Simulation summary

At the CHGNet 0.3.0 (machine-learned potential) level, SnGeSi (Imm2) (+1.6% isotropic strain within the (100) plane) (remark: doubtful: it relaxed to a cell whose proportions differ from the given one's by over 8%) shows a strain-induced change in total energy of 1.991 meV per atom and a mean in-plane stress σ_∥ (positive = tensile) of 1.030 GPa.

At the GGA-PBEsol level, zinc silicon nitride (P3m1) (+1.5% (0001) biaxial strain, out-of-plane dimension fixed) shows a strain-induced change in total energy of 6.125 meV per atom and a mean in-plane stress σ_∥ (positive = tensile) of 6.267 GPa.

At the GGA-PBE level, Li2SbOF5 (P31) (+1.6% (0001) biaxial strain, out-of-plane dimension fixed) shows a strain-induced change in total energy of 0.384 meV per atom and a mean in-plane stress σ_∥ (positive = tensile) of 1.135 GPa.

According to GGA-PBEsol, SrBaRhO4 (I4mm) (-1.2% isotropic strain within the (001) plane) has a strain-induced change in total energy of 4.294 meV per atom and a mean in-plane stress σ_∥ (positive = tensile) of -3.924 GPa.

According to Stillinger-Weber (force field), 4H-zinc monosulfide (P63mc) (-1.6% isotropic strain within the (0001) plane) has a strain-induced change in total energy of 3.970 meV per atom and a mean in-plane stress σ_∥ (positive = tensile) of -2.248 GPa.

According to r²SCAN, w-boron monoarsenide (+2.4% (0001) biaxial strain, out-of-plane dimension fixed) has a strain-induced change in total energy of 18.42 meV per atom and a mean in-plane stress σ_∥ (positive = tensile) of 8.604 GPa.

At the GFN1-xTB (tight binding) level, InGa3N4 (Cm) (+0.5% isotropic strain within the (100) plane) shows a strain-induced change in total energy of 0.412 meV per atom and a mean in-plane stress σ_∥ (positive = tensile) of 0.925 GPa.

According to MEAM (force field), L10 PtFe (P4/mmm) (-1.5% biaxial strain in the (110) plane) (remark: not the ground state) has a strain-induced change in total energy of 3.764 meV per atom and a mean in-plane stress σ_∥ (positive = tensile) of -3.155 GPa.

According to GGA-PBEsol, cubic calcium difluoride (uniaxial strain ε = +1% along [001]) has a strain-induced change in total energy of 0.420 meV per atom and an applied uniaxial stress (σ > 0 for tension) of 1.429 GPa.

According to MACE-MPA-0 (machine-learned potential), HfZrSi2O8 (I-4m2) (-2% isotropic strain within the (110) plane) has a strain-induced change in total energy of 9.278 meV per atom and a mean in-plane stress σ_∥ (positive = tensile) of -6.663 GPa.

At the GGA-PBE level, KYS2 (R-3m) (-3% isotropic strain within the (0001) plane) shows a strain-induced change in total energy of 15.67 meV per atom and a mean in-plane stress σ_∥ (positive = tensile) of -3.321 GPa.

At the GGA-PBE level, Li2CdSiS4 (I-4) (uniaxial strain ε = -3% along [001]) shows a strain-induced change in total energy of 1.636 meV per atom and an applied uniaxial stress (σ > 0 for tension) of -0.785 GPa.

At the r²SCAN level, GaAlNP (P3m1) (+1.6% isotropic strain within the (0001) plane) shows a strain-induced change in total energy of 5.912 meV per atom and a mean in-plane stress σ_∥ (positive = tensile) of 3.788 GPa.

At the GGA-PBEsol level, IrCoSi2 (P21) (+3.6% isotropic strain within the (001) plane) shows a strain-induced change in total energy of 28.62 meV per atom and a mean in-plane stress σ_∥ (positive = tensile) of 10.26 GPa.

According to rigid-ion Morse (force field), clinoenstatite (magnesium metasilicate) (-0.8% isotropic strain within the (010) plane) has a strain-induced change in total energy of 0.922 meV per atom and a mean in-plane stress σ_∥ (positive = tensile) of -1.762 GPa.

According to GGA-PBEsol, PbCd6HgSe8 (Pm) (+1.5% isotropic strain within the (001) plane) has a strain-induced change in total energy of 2.290 meV per atom and a mean in-plane stress σ_∥ (positive = tensile) of 0.895 GPa.

At the MACE-MPA-0+D3(BJ) (machine-learned potential) level, In3AlSb2As2 (C2) (+1.6% (100) biaxial strain, out-of-plane dimension fixed) shows a strain-induced change in total energy of 5.183 meV per atom and a mean in-plane stress σ_∥ (positive = tensile) of 1.671 GPa.

At the SevenNet-l3i5+D3(BJ) (machine-learned potential) level, Ta3VN4O4 (Cm) (uniaxial strain ε = +3% along [010]) shows a strain-induced change in total energy of 9.123 meV per atom and an applied uniaxial stress (σ > 0 for tension) of 7.399 GPa.

According to GGA-PBEsol, GeSiO4 (C2) (+2.4% (001) biaxial strain, out-of-plane dimension fixed) has a strain-induced change in total energy of 2.901 meV per atom and a mean in-plane stress σ_∥ (positive = tensile) of 1.536 GPa.

According to PET-OMat-S (machine-learned potential), Fe3Ni2 (P4/mmm) (+2.4% biaxial strain in the (001) plane) has a strain-induced change in total energy of 7.812 meV per atom and a mean in-plane stress σ_∥ (positive = tensile) of 4.282 GPa.

According to PET-OMAD-S (machine-learned potential), CdPbSSe (R3m) (-1% biaxial strain in the (10-10) plane) has a strain-induced change in total energy of 1.439 meV per atom and a mean in-plane stress σ_∥ (positive = tensile) of -0.969 GPa.

At the r²SCAN level, w-boron nitride (uniaxial strain ε = +1.5% along [0001]) shows a strain-induced change in total energy of 4.066 meV per atom and an applied uniaxial stress (σ > 0 for tension) of 14.97 GPa.

At the r²SCAN level, CdZnTe2 (Pmn21) (+2% (001) biaxial strain, out-of-plane dimension fixed) shows a strain-induced change in total energy of 7.627 meV per atom and a mean in-plane stress σ_∥ (positive = tensile) of 1.944 GPa.

According to PET-OMAD-S (machine-learned potential), NiCuAl2 (P4/mmm) (+3% biaxial strain in the (001) plane) has a strain-induced change in total energy of 6.815 meV per atom and a mean in-plane stress σ_∥ (positive = tensile) of 3.218 GPa.